{"formula": "C3H9ClSi", "sg": "P2_1/m", "case": "at 1.5 gigapascals", "xc": "r²SCAN+D3(BJ)", "remark": "doubtful", "hole conductivity effective mass (directional harmonic mean) [m0]": 1.644}
{"formula": "C14H4Se12", "sg": "P-1", "xc": "r²SCAN+D3(BJ)", "hole conductivity effective mass (directional harmonic mean) [m0]": 1.330}
{"formula": "C16 Co3 Cr1 N1 O14", "sg": "P2_1/m", "case": "at 4 gigapascals", "xc": "rVV10", "hole conductivity effective mass (directional harmonic mean) [m0]": 4.869}
{"formula": "ordered Sr0.5Ca0.5O2", "sg": "C2/m", "xc": "PBEsol+D3(BJ)", "remark": "doubtful", "hole conductivity effective mass (directional harmonic mean) [m0]": 1.343}
{"formula": "Hf1 O6 Si1 Sn2", "sg": "R3", "xc": "TM", "hole conductivity effective mass (directional harmonic mean) [m0]": 0.470}
{"formula": "Ge6H14O5", "sg": "C2", "case": "at 3 GPa", "xc": "optB88-vdW", "remark": "doubtful", "hole conductivity effective mass (directional harmonic mean) [m0]": 1.728}
{"formula": "As2 Ba4 N1 P1 Zn2", "sg": "Pm", "case": "(001)-plane biaxial strain: -1%", "xc": "PBEsol", "hole conductivity effective mass (directional harmonic mean) [m0]": 0.260, "strain energy [meV/atom]": 1.310, "mean biaxial stress (tension positive) [GPa]": -0.723}
{"formula": "Cl5 Cs2 Tl1", "sg": "I4mm", "case": "+1.5% strain along the [110] axis, no transverse cell relaxation", "xc": "r2SCAN", "hole conductivity effective mass (directional harmonic mean) [m0]": 2.342, "strain energy [meV/atom]": 0.103, "uniaxial stress σ (positive in tension) [GPa]": 0.220}
{"formula": "B2 barium monosulfide", "case": "at 1.5 gigapascals", "xc": "LDA", "remark": "doubtful", "hole conductivity effective mass (directional harmonic mean) [m0]": 0.431}
{"formula": "Ga7AlTe3Se5", "sg": "P3m1", "case": "-1.5% biaxial strain in the (0001) plane", "xc": "r²SCAN+D3(BJ)", "hole conductivity effective mass (directional harmonic mean) [m0]": 0.290, "strain energy [meV/atom]": 4.455, "mean biaxial stress (tension positive) [GPa]": -1.773}
{"formula": "Cl6 Fe1 Tl1", "sg": "R-3", "xc": "r2SCAN", "remark": "doubtful", "hole conductivity effective mass (directional harmonic mean) [m0]": 1.800}
{"formula": "Ag1 La5 S8", "sg": "I-4", "case": "(100) biaxial strain, ε_∥ = +1.6%, ε_⊥ = 0", "xc": "r2SCAN", "remark": "doubtful", "hole conductivity effective mass (directional harmonic mean) [m0]": 1.110}
{"formula": "LiAlSe2 (lithium aluminum diselenide)", "sg": "Aem2", "xc": "LDA", "remark": "doubtful", "hole conductivity effective mass (directional harmonic mean) [m0]": 0.977}
{"formula": "rhombohedral potassium metaniobate", "case": "[11-20]–[1-100] shear strain: +0.75%", "xc": "LDA", "remark": "doubtful", "hole conductivity effective mass (directional harmonic mean) [m0]": 1.377}
{"formula": "F1 Li6 O5 P1", "sg": "F-43m", "xc": "HSE06", "remark": "doubtful", "hole conductivity effective mass (directional harmonic mean) [m0]": 4.691}
{"formula": "C5H5FBrN", "sg": "P21/m", "xc": "rVV10", "remark": "doubtful", "hole conductivity effective mass (directional harmonic mean) [m0]": 2.318}
{"formula": "O4 Sn2 Ti1", "sg": "P4_2/mbc", "case": "(001)-plane biaxial strain: +1.5%", "xc": "r2SCAN", "hole conductivity effective mass (directional harmonic mean) [m0]": 0.931, "strain energy [meV/atom]": 2.759, "mean biaxial stress (tension positive) [GPa]": 2.168}
{"formula": "Bi1 Ge1 Li1 Se3", "sg": "P3m1", "xc": "r2SCAN", "hole conductivity effective mass (directional harmonic mean) [m0]": 0.737, "isotropic shear modulus μ (Hill approximation) [GPa]": 15.78, "VRH Young's modulus [GPa]": 41.68, "elastic constant C11 [GPa]": 84.32, "elastic constant C12 [GPa]": 28.76}
{"formula": "SiH3F (monofluorosilane)", "sg": "P2_1/c", "case": "[001]–[010] shear strain: +2.25%", "xc": "TASK", "remark": "doubtful", "hole conductivity effective mass (directional harmonic mean) [m0]": 3.067}
{"formula": "Au2 Se4 Si1 Zn1", "sg": "Pmn2_1", "case": "-3% strain along the [001] axis, no transverse cell relaxation", "xc": "PBEsol", "hole conductivity effective mass (directional harmonic mean) [m0]": 0.578, "strain energy [meV/atom]": 4.895, "uniaxial stress σ (positive in tension) [GPa]": -2.291}
{"formula": "C10H8I2F2N2Pt", "sg": "P-1", "case": "at 0.5 gigapascals", "xc": "rVV10", "remark": "doubtful", "hole conductivity effective mass (directional harmonic mean) [m0]": 2.213}
{"formula": "In3Al2P2As3", "sg": "Imm2", "xc": "PBEsol", "hole conductivity effective mass (directional harmonic mean) [m0]": 0.140}
{"formula": "ordered SrSn0.5Ge0.5O3", "sg": "C2/m", "xc": "r²SCAN-L", "remark": "doubtful", "hole conductivity effective mass (directional harmonic mean) [m0]": 1.197}
{"formula": "Al2 Ga1 N6 Sc3", "sg": "Cm", "case": "[001] axis strained uniaxially by -1.6%", "xc": "BLYP", "hole conductivity effective mass (directional harmonic mean) [m0]": 0.622}
{"formula": "Ag3 As2 O8 Sc1", "sg": "C2/m", "case": "(100)-plane biaxial strain: +1.6%", "xc": "MS2", "remark": "doubtful", "hole conductivity effective mass (directional harmonic mean) [m0]": 3.892}
{"formula": "C6H6N2O2", "sg": "Pna2_1", "xc": "PBEsol+D3", "hole conductivity effective mass (directional harmonic mean) [m0]": 4.243}
{"formula": "MoSe2 (molybdenum(IV) selenide)", "sg": "P-6m2", "case": "at 1 gigapascals", "xc": "r²SCAN+rVV10", "hole conductivity effective mass (directional harmonic mean) [m0]": 0.983, "observed": "MoSe2 (phase not stated): hole mass 0.67 m_e (monolayer, spin-resolved, lighter of two spin-split valence bands)"}
{"formula": "PbZrO3 (lead(II) zirconate)", "sg": "R-3", "xc": "PBEsol", "remark": "doubtful", "hole conductivity effective mass (directional harmonic mean) [m0]": 1.135}
{"formula": "boron subarsenide (B6As)", "case": "[0001]–[11-20] shear strain: +1.5%", "xc": "PBEsol", "remark": "doubtful", "hole conductivity effective mass (directional harmonic mean) [m0]": 0.748}
{"formula": "Hf1 O5 Se1 Zr1", "sg": "Pm", "case": "-1.5% strain along the [010] axis, no transverse cell relaxation", "xc": "HSE06+D3", "remark": "doubtful", "hole conductivity effective mass (directional harmonic mean) [m0]": 0.588}
{"formula": "ordered Cu2Cd0.5Hg0.5Br4", "sg": "Amm2", "xc": "GFN1-xTB (tight binding)", "remark": "doubtful", "hole conductivity effective mass (directional harmonic mean) [m0]": 3.616}
{"formula": "K2Ti4O9 (potassium tetratitanate)", "sg": "C2/m", "case": "at 16 gigapascals", "xc": "r²SCAN+D3(BJ)", "remark": "doubtful", "hole conductivity effective mass (directional harmonic mean) [m0]": 4.228}